{"compound": "Hg5Se4Te", "space_group": "R3m", "method": "r2SCAN+D3(BJ)", "remark": "doubtful: it includes the strain energy of another functional's geometry", "formation energy per atom [eV/atom]": -0.20}